## rhombohedral Sc2Hf2Co3 intermetallic in R-3m, (10-11)-oriented surface, 11.2 Å film
GGA-PBEsol results
specific surface energy: 1.9 J m⁻²

## tetragonal YCu4Al2 intermetallic in I4/mmm, (101)-oriented surface, 11.9 Å film
WC results
remark: doubtful: it includes the strain energy of another functional's geometry
specific surface energy: 1.6 J m⁻²

## tetragonal Ti2Al3 intermetallic in P4/m, (110)-oriented surface, 13.3 Å film
PET-OMat-S (machine-learned potential) results
specific surface energy: 2.1 J m⁻²

## MgPtPd4 in Cmmm, (100) surface, 3.9 Å film
r2SCAN+SOC results
remark: doubtful: it includes the strain energy of another functional's geometry
specific surface energy: 1.7 J m⁻²

## Ti3NbFe2 in P4/mmm, (110) surface, 10.4 Å film
MACE-MPA-0 (machine-learned potential) results
specific surface energy: 2.1 J m⁻²

## (010)-oriented monoclinic Cu2Ag2TeO6 surface in C2/m, 4.4 Å film
r²SCAN results
remark: not the ground state
specific surface energy: 0.9 J m⁻²

## CoPd2 in Immm, (001) surface, 8.1 Å film
PBEsol+SOC results
specific surface energy: 2.1 J m⁻²

## hexagonal LaPdCd intermetallic in P-62m, (10-10)-oriented surface, 13.2 Å film
r2SCAN+D3(BJ)-ATM+SOC results
specific surface energy: 1.3 J m⁻²

## (100)-oriented orthorhombic Pb2MgSSe2 surface in Imm2, 10.2 Å film
PET-MAD-S 1.6 (machine-learned potential) results
specific surface energy: 0.6 J m⁻²

## MgScPt in P-62m, (10-10) surface, 18.4 Å film
N12 results
remark: doubtful: it includes the strain energy of another functional's geometry
specific surface energy: 1.4 J m⁻²

## trigonal Ni3Cu5In4 intermetallic in P-3m1, (10-10)-oriented surface, 7.4 Å film
GGA-PBEsol results
specific surface energy: 1.3 J m⁻²

## tetragonal MnRh2Al3 intermetallic in P4/mmm, (101)-oriented surface, 11.2 Å film
PET-OMat-S (machine-learned potential) results
specific surface energy: 2.1 J m⁻²

## ZrO2 in Pca21, (110) surface, 10.9 Å film
HSEsol results
remark: doubtful: it includes the strain energy of another functional's geometry
specific surface energy: 1.6 J m⁻²
measured: ZrO2 (phase not stated): mean surface energy 0.6 J/m²

## cubic VMo3 intermetallic in Fm-3m, (110)-oriented surface, 8.7 Å film
HSE results
remark: doubtful: it includes the strain energy of another functional's geometry
specific surface energy: 3.2 J m⁻²

## La2RuIr3 in P63/mmc, (10-10) surface, 14.1 Å film
HSE results
remark: doubtful: it includes the strain energy of another functional's geometry
specific surface energy: 1.7 J m⁻²

## ErAg2In in Fm-3m, (110) surface, 9.7 Å film
PET-OMat-S (machine-learned potential) results
specific surface energy: 0.9 J m⁻²

## monoclinic gadolinium tantalum oxide (GdTaO4) in P2/c, (010)-oriented surface, 10.9 Å film
r²SCAN results
remark: doubtful: it includes the strain energy of another functional's geometry
specific surface energy: 0.8 J m⁻²

## monoclinic iron chromium sulfide (FeCr2S4) in C2/m, (010)-oriented surface, 7.8 Å film
r²SCAN results
remark: doubtful: the cell isn't fully relaxed
specific surface energy: -0.2 J m⁻²

## VMo4 in C2/m, (100) surface, 18.9 Å film
WC results
remark: doubtful: it includes the strain energy of another functional's geometry
specific surface energy: 3.2 J m⁻²

## (100)-oriented tetragonal HfGeO4 surface in P-421m, 9.2 Å film
HSE results
specific surface energy: 1.0 J m⁻²

## rhombohedral MgSc2Pd4Sn intermetallic in R-3m, (11-20)-oriented surface, 4.6 Å film
HISS results
remark: doubtful: it includes the strain energy of another functional's geometry
specific surface energy: 1.2 J m⁻²

## tetragonal calcium copper phosphide (CaCu2P2) in P4/nmm, (100)-oriented surface, 6.0 Å film
GGA-PBEsol results
specific surface energy: 1.0 J m⁻²

## (010)-oriented orthorhombic Ag3BrI2 surface in Imm2, 6.7 Å film
GGA-PBEsol results
specific surface energy: 0.1 J m⁻²

## trigonal lanthanum zinc arsenide (LaZn2As2) in P-3m1, (10-11)-oriented surface, 9.7 Å film
r²SCAN results
specific surface energy: 0.5 J m⁻²